{"formula": "WMoCuAl9", "sg": "P312", "case": "neutral Al vacancy (site 1 of 4), 36-atom cell, from the pure elements", "xc": "PBEsol", "formation energy E_f [eV]": 1.93}
{"formula": "TaPt9Cu2", "sg": "#123", "case": "neutral Pt vacancy (V_Pt) (site 1 of 4), 24-atom supercell, referenced to the pure elements", "xc": "r²SCAN", "formation energy E_f [eV]": 1.51}
{"formula": "Cd2Zn3S3Se2", "sg": "#8", "case": "neutral S vacancy (V_S) (next to 4 Zn), 30-atom supercell, referenced to the pure elements", "xc": "HSE06", "formation energy E_f [eV]": 3.95}
{"formula": "Rh3Cu", "sg": "#12", "case": "neutral O interstitial (O_i), Cu-rich environment, 32 atoms per supercell", "xc": "r2SCAN+D3(BJ)-ATM", "formation energy E_f [eV]": 0.87}
{"formula": "WMo", "sg": "P4/nmm", "case": "neutral H interstitial, 32-atom cell, W-rich", "xc": "r²SCAN", "formation energy E_f [eV]": 0.72}
{"formula": "MgScNO", "sg": "P4/mmm", "case": "neutral Mg vacancy, 32-atom cell, from the pure elements", "xc": "rVV10", "remark": "doubtful: it includes the strain energy of another functional's geometry", "formation energy E_f [eV]": 5.30}
{"formula": "La6RhP2S3", "sg": "#12", "case": "neutral S vacancy (V_S) (site 2 of 2), 36-atom supercell, referenced to the pure elements", "xc": "r²SCAN", "formation energy E_f [eV]": 5.32}
{"formula": "In4SbSe3", "sg": "#139", "case": "neutral Se vacancy (V_Se) (site 1 of 2), 32-atom supercell, referenced to the pure elements", "xc": "PBEsol", "formation energy E_f [eV]": 1.80}
{"formula": "NbRh2Pt", "sg": "#123", "case": "neutral Rh on the Nb site (Rh_Nb), 32-atom supercell, referenced to the pure elements", "xc": "PET-OMat-S (machine-learned potential)", "formation energy E_f [eV]": 2.66}
{"formula": "BaBi2F12", "sg": "#2", "case": "neutral F vacancy (V_F) (site 5 of 6), 30-atom supercell, referenced to the pure elements", "xc": "rVV10", "remark": "doubtful: a label or description may not fit the structure that was computed", "formation energy E_f [eV]": 2.04}
{"formula": "Y2Pt5Cu5", "sg": "Pmmm", "case": "neutral H interstitial, 24-atom cell, from the pure elements", "xc": "mBEEF", "remark": "doubtful: it includes the strain energy of another functional's geometry", "formation energy E_f [eV]": 0.46}
{"formula": "Ag8In2Sn", "sg": "P-1", "case": "neutral In vacancy, 33-atom cell, from the pure elements", "xc": "r2SCAN+SOC", "remark": "doubtful: it includes the strain energy of another functional's geometry", "formation energy E_f [eV]": 0.75}